Task: estimate the r2SCAN meta-GGA result for a (120) slab of orthorhombic AlInO₃ (Pna2₁).
Answer: surface energy 1.42 J/m²

Task: estimate the r2SCAN meta-GGA result for orthorhombic Bi₂ZrCs₂ (Ibam).
Answer: volume 50.2 Å³ per atom

Task: estimate the r²SCAN+rVV10 result for a (112̄0) slab of trigonal Cd₃Au₂ (P3̄m1).
Answer: work function 4.39 eV

Task: estimate the DFT (PBEsol) result for monoclinic Hf₂MgN₃ (C2/m).
Answer: resistivity at 300 K of a square wire 8 nm wide 38.4 μΩ cm

Task: estimate the r²SCAN+rVV10 result for V2Mo2O11 (R-3m).
Answer: bulk modulus 67 GPa

Q: What does r2SCAN meta-GGA give for orthorhombic RuNbB (Pmma)?
A: The volume is 12.2 Å³ per atom.

Q: What does r²SCAN+rVV10 give for Sr2RuC18H18Cl6 (P-3)?
A: The net magnetic moment is 0.00 μB per atom.

Task: estimate the r2SCAN meta-GGA result for PdPtBe2 (P4/mmm).
Answer: net magnetic moment 0.00 μB per atom